First-principles data

A neutral As vacancy in La6P3As2Bi [P-1] (36-atom cell) was studied in DFT (r2SCAN), where its mean outward shift of the defect site's first shell of neighbours equals 0.147 Å and its largest shift of a host atom equals 0.191 Å.
Within MACE-MPA-0+D3(BJ) (machine-learned potential), the (100) surface of ordered Mg0.4Cd0.4Zn0.2S [Imm2, no. 44] (6.0-Å-thick slab) is found to have a surface energy of 0.7 J/m2.
Within MACE-MPA-0 (machine-learned potential), the (001) surface of HfSiTa [I4/mmm, no. 139] (7.2-Å-thick slab) is found to have a surface energy of 1.7 J/m2.
The (010) surface of SrBiO2Br [P21/m] (8.5 Å film) was studied in hybrid DFT (HSE06), where its ionization potential equals 6.4 eV.
Within hybrid DFT (HSE06), the (010) surface of Bi2ClInS4 [C2/m, no. 12] (3.9-Å-thick slab) is found to have an electron affinity of 3.8 eV.
AuCsTe3U [Cmcm, no. 63] was studied in PET-OMat-S (machine-learned potential), where its volume equals 37 Å³/atom.
Within DFT (r2SCAN), a neutral native arsenic interstitial (As_i) in AsIn6N5 [P31m, no. 157] (36-atom simulation cell) is found to have a largest shift of a host atom of 1.139 Å.
A cadmium substitutional on titanium (CdTi) in cubic CTi (sublattice concentration 1/16) was studied in SevenNet-l3i5 (machine-learned potential), where its substitution energy equals 6.3 eV.
Within r2SCAN+rVV10, a neutral iron-site vacancy (VFe) in FeMo4Ta5 [P4/mmm, no. 123] (40-atom simulation cell) (remark: doubtful) is found to have a net spin moment of the cell of 1.551 μB.
Within DFT (LDA), a neutral silver-site vacancy (VAg) in Ag2AlCaS4 [I-42m, no. 121] (32-atom simulation cell) is found to have a density of states within about 0.4 eV of the Fermi level of 0.282 states/eV per atom.
Al2Ba3GaIr3Sr3 [Cm, no. 8] was studied in hybrid DFT (HSE06), where its calculated band gap equals 0.0 eV.
An arsenic substitutional on tellurium (AsTe) (site 1 of 3) in MgTe [R3m, no. 160] (sublattice concentration 1/21) was studied in DFT-PBEsol, where its calculated widest gap near the Fermi level equals 2.248 eV and its calculated gap between filled and empty levels equals 0.000 eV. As measured, undoped MgTe (phase not stated) has a band gap of 3.49 eV.
Ca3Ge4Ir2 [C2/m, no. 12] was studied in DFT-PBEsol, where its elastic Debye temperature equals 298.5 K.
A silicon substitutional on lead (SiPb) (2-fold site) in AuPb3 [I-42m, no. 121] (4.17% Si doping) was studied in revTPSS, where its density of states within about 0.4 eV of the Fermi level equals 0.473 states/eV per atom.
Within DFT-PBEsol, the (100) surface of Fe2NiPt [I-4m2, no. 119] (5.5-Å-thick slab) is found to have a work function of 4.8 eV.
Within DFT (r2SCAN), Rb2H2Te [C2/c] is found to have a volume of 31 Å³/atom.